CoNi9 [Cmc21], (010) face by DFT-r2SCAN => adsorption energy of OH by r2SCAN -0.77 eV
CuNi2Se6 [Pbca], (001) face, slab: large by DFT-r2SCAN => adsorption energy of OH by r2SCAN 0.85 eV, adsorption energy of COOH by r2SCAN -0.28 eV, adsorption energy of OH less that of COOH by r2SCAN 1.13 eV
PdRhTe4 [P21/c], slab: large by DFT-r2SCAN => adsorption energy of OH by r2SCAN 0.53 eV, adsorption energy of OOH by r2SCAN 3.74 eV, adsorption energy of OH less that of OOH by r2SCAN -3.21 eV
GaTa3Se6 [P6322], (0001) face, slab: large by DFT-r2SCAN => adsorption energy of OH by r2SCAN 0.00 eV
lithium bismuthate [Pccn], (001) face by DFT-r2SCAN => adsorption energy of OH by r2SCAN 1.22 eV
Ti2CN [R-3m], (10-14) face, slab: large by DFT-r2SCAN => adsorption energy of OH by r2SCAN -0.53 eV